{"compound": "Cs2SiAs2", "space_group": "Ibam", "method": "the RPA on formation and cohesion (on r2SCAN's orbitals)", "remark": "from grey As", "random-phase-approximation (RPA) formation energy [eV per atom]": -0.59}
{"compound": "rhombohedral SrMnF₆", "space_group": "R3̄", "method": "the RPA on formation and cohesion (on r2SCAN's orbitals)", "remark": "from α-Mn", "random-phase-approximation (RPA) formation energy [eV per atom]": -3.12}
{"compound": "tetragonal Os₃CuAl₆", "space_group": "P4/mmm", "method": "the RPA on formation and cohesion (on r2SCAN's orbitals)", "random-phase-approximation (RPA) formation energy [eV per atom]": -0.48, "E_coh (RPA) [eV per atom]": 5.35}
{"compound": "cubic SiF₄ (silicon(IV) fluoride)", "space_group": "I4̄3m", "method": "the RPA on formation and cohesion (on r2SCAN's orbitals)", "random-phase-approximation (RPA) formation energy [eV per atom]": -3.32, "E_coh (RPA) [eV per atom]": 4.79}
{"compound": "hexagonal La₂PdAs₂", "space_group": "P6₃/mmc", "method": "the RPA on formation and cohesion (on r2SCAN's orbitals)", "remark": "from grey As", "random-phase-approximation (RPA) formation energy [eV per atom]": -1.46}
{"compound": "tetragonal Rh₂FeAl", "space_group": "I4/mmm", "method": "the RPA on formation and cohesion (on r2SCAN's orbitals)", "random-phase-approximation (RPA) formation energy [eV per atom]": -0.68, "E_coh (RPA) [eV per atom]": 5.37}
{"compound": "B3N3I2", "space_group": "C2", "method": "the RPA on formation and cohesion (on r2SCAN's orbitals)", "random-phase-approximation (RPA) formation energy [eV per atom]": -0.96, "E_coh (RPA) [eV per atom]": 5.14}
{"compound": "Be3As2", "space_group": "I-42d", "method": "the RPA on formation and cohesion (on r2SCAN's orbitals)", "random-phase-approximation (RPA) formation energy [eV per atom]": -0.20, "E_coh (RPA) [eV per atom]": 3.25}
{"compound": "orthorhombic Zr₄PtGa₃", "space_group": "Imm2", "method": "the RPA on formation and cohesion (on r2SCAN's orbitals)", "remark": "from hcp Zr", "random-phase-approximation (RPA) formation energy [eV per atom]": -0.76}
{"compound": "tetragonal HfNi₆Si", "space_group": "P4/mmm", "method": "the RPA on formation and cohesion (on r2SCAN's orbitals)", "random-phase-approximation (RPA) formation energy [eV per atom]": -0.39, "E_coh (RPA) [eV per atom]": 4.94}
{"compound": "trigonal Sc₃N", "space_group": "P3̄m1", "method": "the RPA on formation and cohesion (on r2SCAN's orbitals)", "random-phase-approximation (RPA) formation energy [eV per atom]": -0.98, "E_coh (RPA) [eV per atom]": 5.12}
{"compound": "tetragonal MoBe₁₂", "space_group": "I4/mmm", "method": "the RPA on formation and cohesion (on r2SCAN's orbitals)", "random-phase-approximation (RPA) formation energy [eV per atom]": -0.12, "E_coh (RPA) [eV per atom]": 3.56}
{"compound": "YNiPt", "space_group": "Imma", "method": "the RPA on formation and cohesion (on r2SCAN's orbitals)", "random-phase-approximation (RPA) formation energy [eV per atom]": -0.86, "E_coh (RPA) [eV per atom]": 5.56}
{"compound": "orthorhombic Si₂ON₂ (disilicon dinitride oxide)", "space_group": "Cmc2₁", "method": "the RPA on formation and cohesion (on r2SCAN's orbitals)", "random-phase-approximation (RPA) formation energy [eV per atom]": -1.77, "E_coh (RPA) [eV per atom]": 5.96, "lab value": "formation enthalpy = -1.917 eV/atom (sinoite, 298.15 K)"}
{"compound": "Zn4Te3Se", "space_group": "I-42m", "method": "the RPA on formation and cohesion (on r2SCAN's orbitals)", "random-phase-approximation (RPA) formation energy [eV per atom]": -0.68, "E_coh (RPA) [eV per atom]": 2.36}
{"compound": "triclinic LiLa₃HfTiO₉", "space_group": "P1̄", "method": "the RPA on formation and cohesion (on r2SCAN's orbitals)", "remark": "from hcp Ti", "random-phase-approximation (RPA) formation energy [eV per atom]": -3.51}
{"compound": "rhombohedral SiB₂CS₂", "space_group": "R3m", "method": "the RPA on formation and cohesion (on r2SCAN's orbitals)", "random-phase-approximation (RPA) formation energy [eV per atom]": -0.43, "E_coh (RPA) [eV per atom]": 5.14}
{"compound": "YMg2Pt", "space_group": "Cmcm", "method": "the RPA on formation and cohesion (on r2SCAN's orbitals)", "random-phase-approximation (RPA) formation energy [eV per atom]": -0.69, "E_coh (RPA) [eV per atom]": 3.84}
{"compound": "trigonal BaMgO₂", "space_group": "P3₁21", "method": "the RPA on formation and cohesion (on r2SCAN's orbitals)", "random-phase-approximation (RPA) formation energy [eV per atom]": -2.87, "E_coh (RPA) [eV per atom]": 4.89}
{"compound": "orthorhombic Al₃BC₃", "space_group": "Pnma", "method": "the RPA on formation and cohesion (on r2SCAN's orbitals)", "random-phase-approximation (RPA) formation energy [eV per atom]": -0.28, "E_coh (RPA) [eV per atom]": 5.51}
{"compound": "half-Heusler NbCoSb", "method": "the RPA on formation and cohesion (on r2SCAN's orbitals)", "remark": "from ferromagnetic hcp Co", "random-phase-approximation (RPA) formation energy [eV per atom]": -0.26}
{"compound": "cubic ScPtAs", "space_group": "F4̄3m", "method": "the RPA on formation and cohesion (on r2SCAN's orbitals)", "remark": "from grey As", "random-phase-approximation (RPA) formation energy [eV per atom]": -1.16}
{"compound": "monoclinic TaVO₃F₄", "space_group": "Cc", "method": "the RPA on formation and cohesion (on r2SCAN's orbitals)", "random-phase-approximation (RPA) formation energy [eV per atom]": -2.81}
{"compound": "orthorhombic LiMgVO₄", "space_group": "Cmcm", "method": "the RPA on formation and cohesion (on r2SCAN's orbitals)", "random-phase-approximation (RPA) formation energy [eV per atom]": -2.65}